Q: What does r²SCAN give for NbV3Pd8 in Pmmm, #47?
A: The volumetric mass density is 10.29 g/cm^3, the E_compound − E_competing phases is 9 meV atom⁻¹, the cohesive energy per atom is 4.78 eV per atom and the Fermi-level density of states is 0.63 per eV per atom.

Task: estimate the r²SCAN result for Ga2Ge in Pmma.
Answer: volumetric mass density 5.87 g/cm^3, E_compound − E_competing phases 172 meV atom⁻¹, cohesive energy per atom 3.01 eV per atom and Fermi-level density of states 0.29 per eV per atom

Task: estimate the r2SCAN+rVV10 result for Hf2PNS in P3m1.
Answer: volumetric mass density 8.65 g/cm^3, E_compound − E_competing phases 52 meV atom⁻¹, cohesive energy per atom 6.66 eV per atom and Fermi-level density of states 0.15 per eV per atom

Q: What does r²SCAN give for AlSi in P21/m, #11 (no spin)?
A: The volumetric mass density is 2.48 g/cm^3, the cohesive energy per atom is 4.09 eV per atom and the Fermi-level density of states is 0.216 per eV per atom.

Task: estimate the r²SCAN result for SrSnNbN3 in Pna21, #33.
Answer: volumetric mass density 5.18 g/cm^3, E_compound − E_competing phases 105 meV atom⁻¹ and cohesive energy per atom 5.09 eV per atom

Task: estimate the r2SCAN+U result for LiZn2CoMn2O8 in C2221, #20.
Answer: volumetric mass density 5.31 g/cm^3 and E_compound − E_competing phases 3 meV atom⁻¹

In experiments on NbO2 (I41/a), the density is 5.9 g/cm³ (single crystal, 293 K).
Q: What does GGA-PBEsol give for NbO2 in I4/mmm, #139?
A: The volumetric mass density is 3.63 g/cm^3, the E_compound − E_competing phases is 200 meV atom⁻¹ and the Fermi-level density of states is 0.18 per eV per atom.

Q: What does r²SCAN give for CoNi4GeTe2 in R3m?
A: The volumetric mass density is 8.22 g/cm^3, the E_compound − E_competing phases is 187 meV atom⁻¹, the cohesive energy per atom is 4.00 eV per atom and the Fermi-level density of states is 0.67 per eV per atom.

Measurements on TeO (amorphous) find a density of 5.68 g/cm³.
Q: What does r2SCAN+rVV10 give for TeO in P21, #4?
A: The volumetric mass density is 5.67 g/cm^3, the E_compound − E_competing phases is 28 meV atom⁻¹ and the cohesive energy per atom is 3.49 eV per atom.

Q: What does r2SCAN+U give for CuCo2O3 in P3m1?
A: The volumetric mass density is 6.01 g/cm^3 and the E_compound − E_competing phases is 66 meV atom⁻¹.

Task: estimate the r2SCAN+rVV10 result for In2GeTe4 in I4.
Answer: volumetric mass density 5.78 g/cm^3, E_compound − E_competing phases 110 meV atom⁻¹ and cohesive energy per atom 2.98 eV per atom

Q: What does r²SCAN give for Ca4TiO5 in C2/m?
A: The volumetric mass density is 3.45 g/cm^3, the E_compound − E_competing phases is 51 meV atom⁻¹, the cohesive energy per atom is 5.81 eV per atom and the Fermi-level density of states is 0.09 per eV per atom.

Q: What does r²SCAN give for Be5NiO4 in P-4m2?
A: The volumetric mass density is 3.74 g/cm^3, the E_compound − E_competing phases is 243 meV atom⁻¹, the cohesive energy per atom is 5.73 eV per atom and the Fermi-level density of states is 0.06 per eV per atom.

Q: What does r²SCAN give for PtGaAlO5 in P-1, #2?
A: The volumetric mass density is 7.19 g/cm^3, the E_compound − E_competing phases is 61 meV atom⁻¹ and the cohesive energy per atom is 5.15 eV per atom.

Q: What does GGA-PBEsol give for Fe6Al2C in Fm-3m, #225?
A: The volumetric mass density is 6.94 g/cm^3, the E_compound − E_competing phases is 14 meV atom⁻¹ and the Fermi-level density of states is 0.93 per eV per atom.

Task: estimate the r²SCAN result for NiIr2 in Immm, #71.
Answer: volumetric mass density 18.81 g/cm^3, E_compound − E_competing phases 7 meV atom⁻¹, cohesive energy per atom 6.31 eV per atom and Fermi-level density of states 1.02 per eV per atom

Task: estimate the r2SCAN+rVV10 result for TaNb2Se5 in Cc.
Answer: volumetric mass density 7.70 g/cm^3, E_compound − E_competing phases 14 meV atom⁻¹, cohesive energy per atom 5.42 eV per atom and Fermi-level density of states 0.07 per eV per atom

Q: What does r2SCAN+U+rVV10 give for K4AgCuSiF12 in I41md, #109?
A: The volumetric mass density is 3.40 g/cm^3 and the E_compound − E_competing phases is 33 meV atom⁻¹.

Task: estimate the r²SCAN result for Co3Pd5 in P4/nmm.
Answer: volumetric mass density 10.84 g/cm^3, E_compound − E_competing phases 10 meV atom⁻¹, cohesive energy per atom 4.35 eV per atom and Fermi-level density of states 0.77 per eV per atom

Task: estimate the r2SCAN+U result for SrCoO2F in Pnma, #62.
Answer: volumetric mass density 5.19 g/cm^3 and E_compound − E_competing phases 35 meV atom⁻¹

Q: What does r²SCAN give for Mn2Al9 in P21/c, #14?
A: The volumetric mass density is 3.60 g/cm^3, the E_compound − E_competing phases is 40 meV atom⁻¹, the cohesive energy per atom is 3.65 eV per atom and the Fermi-level density of states is 0.25 per eV per atom.

Q: What does r2SCAN+U give for SrFeSi2O6 in Pbca, #61?
A: The volumetric mass density is 4.14 g/cm^3 and the E_compound − E_competing phases is 7 meV atom⁻¹.

Q: What does r²SCAN give for NiPt in Fm-3m, #225 (no spin)?
A: The volumetric mass density is 14.34 g/cm^3, the cohesive energy per atom is 4.66 eV per atom and the Fermi-level density of states is 1.934 per eV per atom.

Task: estimate the r²SCAN result for Nb5N2 in P-1.
Answer: volumetric mass density 8.21 g/cm^3, E_compound − E_competing phases 22 meV atom⁻¹, cohesive energy per atom 6.84 eV per atom and Fermi-level density of states 0.46 per eV per atom